Computed values

formula & space group & system & functional & result & measured \\
\hline
Mn(OH)Br & C2/m & - & r²SCAN+rVV10 & magnetization M 0.00 Bohr magnetons per atom & - \\
KSbSeS & P1 & - & r²SCAN+rVV10 & heat of formation -0.83 eV per atom & - \\
NiAs-type TiAs & - & - & r2SCAN meta-GGA & G-modulus 73 GPa; elastic modulus 183 GPa & - \\
LiCuMnSe2 & I-4 & - & HSE06 hybrid DFT & heat of formation -0.90 eV per atom & - \\
ThICl3 & I212121 & - & r²SCAN+rVV10 & volume per atom 32.4 Å^3/atom & - \\
β-ZrNCl & - & - & GGA-PBE & heat of formation -1.84 eV per atom & - \\
PbLuAgF6 & P-62c & - & PBE0 & volume per atom 13.5 Å^3/atom & - \\
OsPS & P21/c & - & r²SCAN+rVV10 & theoretical density 9.19 g/cm^3; cohesive energy per atom 5.72 eV per atom & density 9.24 g/cm³ (arsenopyrite type, 298 K, X-ray density) \\
Sb2Po3 & R-3m & - & r²SCAN+D4 & calculated monolayer E_g,dir − E_g 0.26 eV; ionisation energy of a free-standing layer 4.58 eV; vacuum level difference across the freestanding monolayer 0.00 eV; calculated E_g(monolayer) − E_g(bulk) 0.36 eV; net sheet magnetisation of a free-standing layer 0 μB per nm² & - \\
LiAlSe2 & Pmc21 & - & HSE06 hybrid DFT & heat of formation -1.23 eV per atom & - \\
Ca3La2Ir3O12 & P-62m & - & GGA-PBE & volume per atom 13.1 Å^3/atom & - \\
Sr2MnTeO6 & Fm-3m & - & PBE with spin-orbit coupling, self-consistent & magnetic anisotropy constant K (PBE, self-consistent) -0.22 MJ/m³; self-consistent PBE magnetocrystalline anisotropy energy per magnetic atom -0.177 meV & - \\
Ca2HfVO6 & P21/c & - & r²SCAN+U & largest atomic magnetic moment 0.80 μB; volume magnetization μ_0M 0.10 T; FM stabilisation energy against the most favourable competing order 2.2 meV per magnetic atom & - \\
Cs2AgBr4 & I4/mmm & - & HSE06 hybrid DFT & calculated bandgap 0.00 eV & - \\
Li2Fe3NbO8 & Cc & - & r²SCAN+U & maximum spin polarization of the current over all directions 0.0 %; largest altermagnetic splitting between spin-up and spin-down bands 0.00 eV; average AM spin splitting 0.000 eV; energy by which the lowest altermagnetic ordering is favored over its best non-AM competitor -5.1 meV per magnetic atom & - \\
Mn2AsO6 & P1 & - & r²SCAN+U & magnetization M 0.00 Bohr magnetons per atom & - \\
Ba3CuGe5 & P-62m & - & r²SCAN+rVV10 & theoretical density 5.84 g/cm^3; cohesive energy per atom 4.07 eV per atom; DOS at the Fermi level 0.26 per eV per atom & - \\
scheelite-type NaIO4 & I41/a & compare: mixture & GGA-PBEsol & E_g (PBEsol) 1.89 eV & - \\
NaMnSi2O6 pyroxene & - & element: Na & r²SCAN+U & hull distance of the fully Na-depleted structure 91 meV/atom & - \\
ScReB4 & P6/mmm & - & r2SCAN meta-GGA & G-modulus 178 GPa; elastic modulus 436 GPa & - \\
Al5CrO6(OH)6 & Cm & - & r²SCAN+U & calculated bandgap 3.40 eV & - \\
KTcAgH9 & P-6m2 & - & r2SCAN meta-GGA & heat of formation -0.10 eV per atom & - \\
K3TeBr2 & P-62m & - & GGA-PBE & theoretical density 2.75 g/cm^3; E_hull (compound itself excluded from the hull) 54 meV/atom; cohesive energy per atom 2.71 eV per atom & - \\
BaFe2(PO4)2 & C2 & - & r2SCAN meta-GGA & theoretical density 3.88 g/cm^3; E_hull (compound itself excluded from the hull) 40 meV/atom; cohesive energy per atom 5.51 eV per atom & - \\
LiEuAs & P63/mmc & - & GGA-PBE & largest atomic magnetic moment 6.81 μB; volume magnetization μ_0M 1.23 T; magnitude of the spin polarization at the Fermi level 100 %; FM stabilisation energy against the most favourable competing order 20 meV per magnetic atom & - \\
AgHgSI & Pmma & - & r²SCAN+D4 & theoretical density 6.65 g/cm^3; E_hull (compound itself excluded from the hull) -8 meV/atom & AgHgSI (high-temperature orthorhombic): density 6.7 g/cm³ (X-ray density) \\
Ca3Cu3Si4 & Cmcm & - & the learned potential PET-MAD (at r²SCAN's structures) & ML-potential formation energy E_form -0.470 eV per atom; energy above the mixture or the other candidate (machine-learning potential) 3 meV/atom; residual pressure from a machine-learned potential at the DFT-optimized cell 0.1 GPa & - \\
BeCN2 & Cmc21 & - & Slack's formula on r²SCAN's elastic constants & phonon thermal conductivity at T = 300 K (Slack model) 13.0 W/mK & - \\
Ni8H & Fm-3m & transition: Curie & PBE force theorem, mean field & mean-field Curie temperature from the magnetic force theorem 336 K & - \\
CaEu2H5Br & R3m & - & r2SCAN meta-GGA & magnetization M 1.56 Bohr magnetons per atom & - \\
Lu4Hf3N4S6 & Pm & - & HSE06 hybrid DFT & heat of formation -1.97 eV per atom & - \\
TlSe-type TlInS2 & I4/mcm & - & r²SCAN+rVV10 & G-modulus 16 GPa; elastic modulus 43 GPa & - \\